Calculations on the reaction Al(OCH3)* + CH3OH(g) → Al(OCH3)2* + H* (on O) at a top Al atom (originally bonded to 3 O) on bare amorphous Al2O3 (1.11 nm² cell) with HSE06-D3(BJ)//r²SCAN+rVV10 (remark: not checked against measurements; one patch of a glass that a learned potential made) yield a reaction energy of the ligand's uptake of -2.45 eV.

With ωB97M-V//r²SCAN+rVV10, we obtain for the reaction Zr(C2H5)* + F* + C2H6(g) → Zr(C2H5)2* + HF(g) at a top Zr atom (originally bonded to already come out onto the surface, 6.4 Å from its site, and has 6 F) on fluorinated monoclinic ZrO2(-111), with 18.0 F per nm² (in a rebuilt form of the surface, 1.33 nm² cell) (remark: not checked against measurements; includes a rearrangement of the surface; the surface has many rebuilt forms, and lower ones may exist; the surface is metastable, as it has a lower form) a reaction energy of the ligand's uptake of 2.59 eV.

With RPBE//r²SCAN+rVV10, we obtain for the reaction Rh(hfac)* + Hhfac(g) → Rh(hfac)2* + 0.5 H2(g) at the added Rh atom (originally bonded to 3 Rh) on Rh(111) with one atom added on the surface (1.55 nm² cell) (remark: not checked against measurements; crowded by its periodic images; its electronic state is in doubt; r2SCAN+rVV10's magnetism here may be an artefact) a reaction energy of the ligand's uptake of 0.10 eV.

Calculations on the reaction In(HCOO)* + HCOOH(g) → In(HCOO)2* + H* (on O) at a top In atom (originally bonded to 5 O) on pristine bixbyite In2O3(111) surface (1.78 nm² cell) with r²SCAN+rVV10 (remark: not checked against measurements; a state may be metastable) yield a reaction energy of the ligand's uptake of -1.49 eV.